DFT results

| crystal | symmetry | case | method | remark | result |
|---|---|---|---|---|---|
| CaCuBi(10-10) slab | P6<sub>3</sub>mc, #186 | slab thickness = 15.9 Å | DFT (PBEsol) | - | nearest-neighbor distance averaged over all atoms 2.762 Å; height difference between the highest and lowest nuclei in the film 14.78 Å; shortest nearest-neighbor distance 2.575 Å |
| Ruddlesden-Popper Ba<sub>2</sub>ZrO<sub>4</sub> | - | zirconium-site tungsten (W<sub>Zr</sub>), on 1 of 5 sublattice sites | HSE06 hybrid DFT | doubtful: it includes the strain energy of another functional's geometry | substitution energy E<sub>sub</sub> 5.4 eV |